Calculated properties

caesium nitrate [Pmmn], +2% biaxial strain in the (100) plane, other dimensions held by HSE06+BSE -> binding energy Eb of the lowest-energy direct exciton 4.208 eV
scheelite-type HfSiO4 [I41/a] by HSE06+BSE -> binding energy Eb of the lowest-energy direct exciton 1.014 eV, photon energy of the first optically allowed exciton resonance 5.832 eV, BSE refractive index at 589 nm 1.969
CsKHfF6 [P312] by HSE06+BSE -> binding energy Eb of the lowest-energy direct exciton 3.050 eV, photon energy of the first optically allowed exciton resonance 6.186 eV, BSE refractive index at 589 nm 1.465
rutile magnesium difluoride by HSE06+BSE -> binding energy Eb of the lowest-energy direct exciton 1.746 eV, photon energy of the first optically allowed exciton resonance 8.100 eV, BSE refractive index at 589 nm 1.438 [experiment: refractive index = 1.378 (at 1000 nm, Kodak Irtran 1)]